- Ca3ReH7 (space group P63/mmc): PET-OMat-S (machine-learned potential) volume 13.1 Å³/atom